{"formula": "LaCuOTe", "sg": "P4/nmm", "case": "on the lattice of AcCuOTe", "xc": "r2SCAN", "average distance from each atom to its closest neighbor [Å]": 2.562, "average distance from the La site to its 4 nearest neighbors [Å]": 2.435}